DFT results

## cubic NbLi3Se4 [No. 215]
r2SCAN+rVV10 results
volume: 29.5 Å³/atom

## tetragonal Cu2SmSi2 [No. 139]
r2SCAN meta-GGA results
volume: 16.0 Å³/atom

## FeB-type ZrGe
r2SCAN meta-GGA results
volume: 18.8 Å³/atom

## tetragonal Pd5Hf3Na [No. 107]
r2SCAN+rVV10 results
volume: 18.3 Å³/atom

## B20 RuGe [No. 198]
r2SCAN meta-GGA results
volume: 14.3 Å³/atom

## tetragonal Hf2Te [No. 139]
r2SCAN+rVV10 results
volume: 21.5 Å³/atom

## orthorhombic PdLu3 [No. 62]
r2SCAN meta-GGA results
volume: 25.4 Å³/atom

## monoclinic ScLu2O3Cl3 [No. 12]
BEEF-vdW results
volume: 18.8 Å³/atom